DFT results

ferroelectric orthorhombic HfO2, substitutional Ti impurity at the Hf site (Ti_{Hf}), charge +1, spin 1/2, about C1 symmetry, nucleus: Hf with 7 O at 2.09 to 2.23 Å, 2.13 Å from the atom with the most spin
functional: HSE06 hybrid DFT
remark: hardly checked against measurements for such a metal; a lower, rearranged state exists; the electron may be partly the host's own; the isotropic part lacks core polarization
¹⁷⁷Hf A-tensor eigenvalue of smallest magnitude: -16.0 MHz
¹⁷⁷Hf A-tensor eigenvalue of intermediate magnitude: -16.2 MHz
hafnium-177 hyperfine interaction tensor eigenvalue farthest from zero: -17.7 MHz